Simulation summary

Compound  System  Theory  Remark  Result
Al2O3/Al0.25Ga0.75N(0001)  O atom (bonded to 3 Al at 1.75 to 1.89 Å; 5.3 Å from the defect's centre; 3.4 Å into the amorphous Al2O3 from the interface at the Ga face (0001) of Al0.25Ga0.75N) at an O vacancy (charge +1; spin moment 1 μB; 4.8 Å into the amorphous Al2O3 from the interface at the Ga face (0001) of Al0.25Ga0.75N) in a stack  PBEsol ΔSCF on HSE06 geometries  atoms' shifts narrowly missed their lab check; one small model of the interface; the glass has partly ordered; atoms move off their sites  O 1s chemical shift due to initial-state effects, relative to the same atom in the defect-free system 0.44 eV; final-state contribution to the O 1s core-level shift relative to the same atom without the defect 0.11 eV
Ru(CH2CHCHCH2)(CO)3/Ru(0001) adsorption system  -  rev-vdW-DF2  -  shortest adsorbate-surface Ru-Ru bond length 2.54 angstrom; minimum adsorbate–surface C–Ru distance 1.92 angstrom; minimum adsorbate–surface H–Ru distance 2.00 angstrom; maximum Ru–C bond distance in the adsorbate 2.35 angstrom; maximum C–C bond distance in the adsorbate 1.46 angstrom; adsorbate C–H bond length 1.15 angstrom
the gas-phase reaction Cu(hfac)(OH2) → Cu(hfac) + H2O  hfac: hexafluoroacetylacetonato  a collision-limit estimate on ωB97M(2)//PBE0-D3(BJ)  not checked against measurements  log10 of an upper bound on the high-pressure rate constant in s⁻¹ at 200 °C 6.7; log10 of an upper bound on the high-pressure rate constant in s⁻¹ at 300 °C 8.4; log10 of an upper bound on the high-pressure rate constant in s⁻¹ at 400 °C 9.6
monoclinic ZrO2  substitutional Mo on the Zr site, net spin 2 μB at charge 0 and 3 μB at charge -1  HISS  -  mass-weighted lattice relaxation ΔQ between the 0 and -1 charge states 2.93 amu^½ Å; largest single-atom relaxation between charge states 0 and -1 0.33 angstrom
gas-phase dissociative electron attachment e⁻ + GaMe(vinyl) → GaMe + C2H3⁻  -  ωB97M-V//ωB97X-D3(BJ)  not checked against measurements  thermodynamic threshold (T = 0 K) 1.01 eV
the reaction Cu(C2H4)* → Cu* + C2H4* on Cu(111)  -  rev-vdW-DF2  this method puts whole depositions too far uphill  reaction energy with each species adsorbed separately 0.57 eV
F-transfer step from adsorbed BF2 to the Rh(211) surface, BF2* → BF* + F*  -  harmonic transition-state theory on RPBE//rev-vdW-DF2  -  log₁₀ of the forward rate constant kf (s⁻¹) at 200 °C 3.0; log₁₀ of the forward rate constant kf (s⁻¹) at 300 °C 4.7; log₁₀ of the forward rate constant kf (s⁻¹) at 400 °C 5.9; log₁₀(k_−1/s⁻¹), reverse step, per site with θ = 1 for each reacting adsorbate, T = 300 °C 4.0
scission of surface-bound SiF3CH3 into surface-bound CH3 and SiF3 on W(110)  -  rev-vdW-DF2  this method missed its lab check; DFT didn't follow the whole path  intrinsic activation energy of the surface step, from the adsorbed reactant 0.53 eV; apparent activation energy relative to the gas-phase reactant 0.22 eV
wurtzite AlN  interstitial Ag atom, with the pure elements as reservoirs  r2SCAN with HSE06 band edges  a lower state may be missing; not checked against measurements  energy of defect formation with the Fermi level at the gap centre 7.76 eV; stable charge state q at midgap EF 1 e
borophosphosilicate glass (Si28B6P4O75, B:P:Si = 3:2:14)  reaction P=O + NH3 → P(NH2)-OH of one molecule with one P=O bond, lowest found in a search over such bonds  r2SCAN on r2SCAN+rVV10 geometries  the same calculation in r2SCAN+rVV10 missed its lab check on reaction energies; the glass is a bond-switching model  net reaction energy E_rxn (reference: molecule in vacuum and empty glass matrix, negative values favorable) -0.02 eV
dication [Ni(C2H8N2)2(H2O)2]²⁺ in water  octahedral, triplet, ligand bound by 4 amine N; ligand, in any protonation state: ethylenediamine  ωB97M-V/SMD//B3LYP-D4 with no outer waters  -  lowest Wiberg bond order from Ni to the ligand's amine N 0.21; highest Wiberg bond order from Ni to the ligand's amine N 0.22; Ni–O(water) Wiberg bond order 0.13
one Nb atom on free-standing graphene with a hexavacancy (one ring removed)  where it lands, in a periodic sheet of 66 atoms  r2SCAN+rVV10  -  work function of the face carrying the atom 4.85 eV
Si impurity at the Sigma 11 (113) symmetric tilt boundary about [1-10] in fcc Al  one solute atom per 0.93 nm²  r2SCAN  this method missed its lab check  segregation energy at the most stable site, relative to a substitutional site in bulk Al (negative = favorable segregation) -0.16 eV
H-transfer step from adsorbed CH3CH2C(O)CHCHCCHCH to the Mo(110) surface, CH3CH2C(O)CHCHCCHCH* → CH3CH2C(O)CCHCCHCH* + H*  -  rev-vdW-DF2  not checked against measurements  reaction energy with each species adsorbed separately -0.50 eV
α-cristobalite SiO2 (101) with silanol number αOH = 4.9 nm⁻² (single silanols)  O atom (in C4H12NO3Si; bonded to H and O; donating an H bond to O) of the adsorbed product of the step O-SiMe2(NMe2)* + O3 → O-SiMe(NMe2)(CH2-OOOH)* (earlier: SiMe2(NMe2)2 binds at O-H and loses NMe2 as HNMe2), coverage 0.61 per nm²  PBEsol ΔSCF on r2SCAN+rVV10 geometries  its lab check passed, but had no case like this; the product may have lower forms; less sure, as electrons probably drifted into a level that the hole pulls down  O 1s binding energy (referenced to the vacuum level of the adsorbate-free surface, calibrated to one measured line) 539.46 eV; O 1s binding energy shift relative to the substrate peak 1.52 eV
H-terminated Si(111) (one H per surface Si atom)  etch step (*Si)GeH(OH)2 + HCl(g) → *SiH + GeHCl(OH)2(g) (HCl breaking the last Ge-Si back bond), 1.15 nm² cell  transition-state theory on HSE06-D3(BJ)//r2SCAN+rVV10 with a CCSD(T) cluster correction  r2SCAN+rVV10 missed its lab check on barriers  log₁₀ of the barrier-crossing rate (s⁻¹ per free site) from the gas phase at 25 °C and 1 Torr -23.3; log₁₀ of the barrier-crossing rate (s⁻¹ per free site) from the gas phase at 250 °C and 1 Torr -12.4; log₁₀ of the barrier-crossing rate (s⁻¹ per free site) from the gas phase at 600 °C and 1 Torr -6.5; log10 of the elementary-step rate constant in s⁻¹ from the adsorbed state at T = 25 °C -17.7; log10 of the elementary-step rate constant in s⁻¹ from the adsorbed state at T = 250 °C -4.9; log10 of the elementary-step rate constant in s⁻¹ from the adsorbed state at T = 600 °C 2.0
In-Ga-Zn oxide (amorphous, 2:1:1 metal atomic ratio)  In atom (with a share of the trapped electrons; neighbours O at 2.14, 2.18, 2.18 and 2.35 Å; nearest metal In at 2.80 Å; 4.04 Å from the defect) at interstitial H (charge -1; as a hydroxyl; nearest metals In at 2.6 Å, In at 2.7 Å, Zn at 2.8 Å, Ga at 2.8 Å and Zn at 3.2 Å)  HSE06 ΔSCF on r2SCAN geometries  not checked against measurements; a learned potential made the glass; it may ionize in a larger cell; metals trap two of the electrons, and in HSE06 such forms are almost never as stable as charge +1; without the cell's charged background, about 0.2 eV higher per unit of positive charge  ΔBE(In 3d) relative to the In mean in the defect-free film -0.81 eV
fluorinated wurtzite ZnO(10-10), with 11.9 F per nm²  Hf atom (in Cl3Hf; bonded to 3 Cl, and to 2 F and O of the surface) of reacted HfCl4 (split into Cl3Hf (on F, O and Zn) and Cl (on Zn)), coverage 0.75 per nm²  r2SCAN on r2SCAN+rVV10 geometries  the surface is metastable, as it has a lower form; other products may be lower; less sure, as electrons probably drifted into a level that the hole pulls down  QTAIM charge of Hf in the presence of the core hole, including the hole's charge 2.65 e; screening electrons gained by the adsorbate with the core hole (Bader count, which overstates charge transfer) 0.45
polar orthorhombic (Pca21) ZrO2 with Si on 6.25% of the cation sites  (111) film at +1% biaxial strain, one quasi-random Zr30Si2O64 cell  r2SCAN+rVV10  the polar phase is strongly distorted  average Born effective charge of Si 4.09 e; average Born effective charge of Zr 5.34 e; average Born effective charge of O -2.63 e
single O2 molecule in an interstitial position in amorphous 1:3 In-Zn oxide  at a site beside a void where it rests at charge 0 as a triplet O2 molecule, with O bonded to no metal, and O bonded to Zn at 2.27 Å  HSE06  a learned potential made the glass; not checked against measurements, and a related check on crystals missed; one site in one model; includes a lasting rearrangement of the glass  transition level ε(0/−2) measured down from the CBM 0.58 eV; transition level ε(−1/−2) measured down from the CBM 0.20 eV
the gas-phase reaction GaMe2(vinyl) → GaHMe2 + C2H2  -  CCSD(T)//PBE0-D3(BJ)  not checked against measurements  ΔH_298K for the reaction 168.9 kJ mol⁻¹
gas-phase reaction AsH2Me → AsH + CH4  -  ωB97M-V//PBE0-D3(BJ)  not checked against measurements; the products need a change of spin  ΔH‡_298K for a single step 202.1 kJ mol⁻¹; single-step barrier height in Gibbs free energy at 298 K and 1 bar 200 kJ mol⁻¹; single-step barrier height in Gibbs free energy at 500 K and 1 bar 199 kJ mol⁻¹; single-step barrier height in Gibbs free energy at 700 K and 1 bar 199 kJ mol⁻¹
gas-phase ligand exchange InCp + AlH3 → InH + AlH2Cp  -  collision-limit rate theory on PW6B95-D3(BJ)//ωB97X-D3(BJ)  not checked against measurements; no saddle was found, and the real rate may be far lower; one step's saddle wasn't found in DFT  log10 rate constant (upper bound, cm3 molecule-1 s-1, 100 °C, high-P limit) -19.6; log10 rate constant (upper bound, cm3 molecule-1 s-1, 200 °C, high-P limit) -17.3; log10 rate constant (upper bound, cm3 molecule-1 s-1, 300 °C, high-P limit) -15.8; log10 rate constant (upper bound, cm3 molecule-1 s-1, 400 °C, high-P limit) -14.7
wurtzite Al0.67Sc0.33N with Y on 16.7% of the cation sites  (0001) film at -1% biaxial strain, one quasi-random Al24Sc16Y8N48 cell  r2SCAN+rVV10  -  volume per cation site 25.00 Å³; lattice constant ratio (c/a) 1.508; mean dimensionless internal parameter, u 0.4015; mean in-plane stress (tensile positive) -2.1 GPa
amorphous Al2O3 with 7.2 OH per nm²  reaction AsH3 → AsH2* + H*, 1.11 nm² cell, gas at 10 Pa  transition-state theory on HSE06-D3(BJ)//r2SCAN+rVV10  r2SCAN+rVV10 missed its lab check on sticking probabilities; one patch of a glass that a learned potential made; the product can fall back, so it assumes a further step that takes 1 s; the slab has a lower form; with estimated vibrations  log10(r_net / s⁻¹) per site at 150 °C, competing reactions neglected -29.2; log10(r_net / s⁻¹) per site at 250 °C, competing reactions neglected -25.8; log10(r_net / s⁻¹) per site at 350 °C, competing reactions neglected -23.4; log10(r_net / s⁻¹) per site at 450 °C, competing reactions neglected -21.7
one K atom on free-standing pristine monolayer 1T-PtSe2  -  RPBE on r2SCAN+rVV10 geometries  the same calculation in r2SCAN+rVV10 missed its lab check; may not be converged  energy of the transition state for crossing the sheet, with the free atom as zero 2.88 eV
gas-phase reaction BMe2(NEt2) → BMe2 + NEt2  -  a collision-limit estimate on ωB97M-V//PBE0-D3(BJ)  not checked against measurements  log10 of an upper bound on the high-pressure rate constant in s⁻¹ at 200 °C -36.6; log10 of an upper bound on the high-pressure rate constant in s⁻¹ at 300 °C -26.7; log10 of an upper bound on the high-pressure rate constant in s⁻¹ at 400 °C -19.7
amorphous In-Ga-Zn oxide (In:Ga:Zn = 3:1:1)  O atom (bonded to 4 In at 2.10 to 2.28 Å), defect-free, quenched sample 2  r2SCAN with semicore states  such values missed their lab check; a learned potential made the glass  ¹⁷O quadrupolar coupling constant C_Q 2.76 MHz
O vacancy decorated with 2 F atoms near the amorphous HfO2/amorphous InGaZnO4 interface  6.3 Å into the amorphous InGaZnO4 from interface 1  HISS  one site in one model; a nearby site is lower; a lower state of another sort isn't counted; a lower structure may be missing; not checked against measurements  Eb relative to 2 free F atoms (positive if bound), EF at the VBM of a-InGaZnO4 3.11 eV; total binding energy with respect to 2 isolated F atoms (positive = stable), Fermi level at the middle of the a-InGaZnO4 band gap 6.67 eV
hydrogen–carbon neutral-atom pair in isolation  lowest electronic state found, spin-unrestricted  scalar-relativistic LDA  unlike r2SCAN's  number of excess majority-spin electrons at a distance of 0.6 Å 1; number of excess majority-spin electrons at a distance of 0.7 Å 1; number of excess majority-spin electrons at a distance of 0.8 Å 1
CH3 adsorbed on Si-terminated TiSi(210) (axes b < c < a)  -  rev-vdW-DF2  -  adsorption-induced change in zero-point energy 0.14 eV; total net Bader charge summed over the adsorbate atoms -0.69 e; ΔΦ upon adsorption (1 adsorbate per 0.97 nm²) -0.43 eV; highest harmonic vibrational frequency of the adsorbate 2965 1/cm
gas-phase DEA pathway of SO(OH) with SO⁻ as the ionic fragment and OH as the neutral fragment  -  CCSD(T)//ωB97X-D3(BJ)  not checked against measurements  thermodynamic threshold (T = 0 K) 1.75 eV